Simulation summary

| formula | symmetry | system | functional | remark | result |
|---|---|---|---|---|---|
| indium gallium oxide (amorphous, 1 In per 5 Ga) | - | O atom (bonded to 1 In and 2 Ga; to 2 In and 2 Ga without the defect; 2.40 Å from the defect) at an O vacancy holding two H (charge +2; as one H on metal and a hydroxyl; the missing O was bonded to 1 In and 3 Ga; nearest metals Ga at 1.9 Å, Ga at 2.2 Å, Ga at 2.3 Å, In at 2.5 Å and Ga at 3.6 Å) | LAK on r2SCAN geometries | such values missed their lab check; a learned potential made the glass; the sign means little, as η is near 1 | oxygen-17 quadrupolar coupling C_Q -3.03 MHz |
| molybdenite (moly disulfide) | No. 194 | Zn(Mo) defect | HSE | - | nearest-neighbour distance d_NN of Zn (neighbour: S), charge 0 2.46 Å; displacement of Zn from the lattice site in charge state 0 0.06 Å; nearest-neighbour distance d_NN of Zn (neighbour: S), charge -1 2.47 Å; displacement of Zn from the lattice site in charge state -1 0.07 Å; nearest-neighbour distance d_NN of Zn (neighbour: S), charge -2 2.45 Å; displacement of Zn from the lattice site in charge state -2 0.06 Å |
| freestanding (101)-oriented Hf0.5Zr0.5O2 thin film 6 cation layers thick, cut from the ferroelectric orthorhombic Pca2_1 phase | - | polar c axis, layer-by-layer Hf/Zr ordering, no adsorbates | PBEsol on r2SCAN+rVV10 geometries | not checked against measurements; includes the effect of the field from its faces' net charge | surface excess energy per unit area relative to the parent crystal, averaged over both sides 1.797 J/m²; energy above the bulk monoclinic (P21/c) polymorph 743.1 meV per cation |
| non-crystalline SiO2 with 4.1 surface OH groups per square nanometer | - | reaction O-H* + Hf(MeCp)2Me(OMe) → O-Hf(MeCp)2Me* + MeOH (Hf(MeCp)2Me(OMe) = methoxo(methyl)bis(methylcyclopentadienyl)hafnium) at a full inhibitor layer of acetic acid (bound by AcOH + OH* → C2H3O2* + H2O; 3.4 per nm²), 1.45 nm² supercell | optB88-vdW//r2SCAN+rVV10 | not checked against measurements; a spectator ligand has slipped on or left its metal; one patch of a glass that a learned potential made; the slab has a lower form | energy of the adsorbed products relative to the separated reactants 0.90 eV; reaction energy from the separated reactants to the separated products 1.09 eV |
| amorphous In-Ga-Zn oxide (In:Ga:Zn = 4:1:1) | - | O atom (neighbours In at 2.06 Å (which has 5 O), In at 2.08 Å (6 O), In at 2.12 Å (6 O); 2.97 Å from the defect) at an O vacancy holding one H (charge -1; as H on metal; the missing O was bonded to 3 In and 1 Zn; nearest metals Zn at 1.6 Å, In at 2.1 Å, In at 2.2 Å, In at 3.6 Å and In at 3.7 Å) | LAK ΔSCF on r2SCAN geometries | not checked against measurements; a learned potential made the glass; it may ionize in a larger cell; metals trap two of the electrons, and in HSE06 such forms are almost never as stable as charge +1; includes a lasting rearrangement of the glass; without the cell's charged background, about 0.2 eV higher per unit of positive charge | ΔBE(O 1s) relative to the O mean in the defect-free film -0.50 eV |
| gas-phase ion-pair formation e⁻ + Al(OEt) → Al⁺ + OEt⁻ + e⁻ | - | - | B2GP-PLYP-D3(BJ)//ωB97X-D3(BJ) | not checked against measurements | thermochemical threshold at 0 K 9.31 eV |
| gas-phase reaction SiH3(Me-amd) → SiH2(Me-amd) + H | - | Me-amd: N,N'-dimethylacetamidinato | a collision-limit estimate on PBE0-D3(BJ) | not checked against measurements | log10 k_∞ (s⁻¹), upper bound, 200 °C -22.3; log10 k_∞ (s⁻¹), upper bound, 300 °C -15.4; log10 k_∞ (s⁻¹), upper bound, 400 °C -10.5 |
| the gas-phase reaction TeEt2 + HF → TeEtF + C2H6 | - | - | PBE0-D3(BJ) | - | modulus of the imaginary harmonic frequency of the transition structure 870 1/cm; transition-state F-H bond length (bond being broken) 1.366 Å; transition-state Te-C bond length (bond being broken) 2.553 Å; d_TS(C-H), forming bond 1.243 Å; d_TS(Te-F), forming bond 2.248 Å |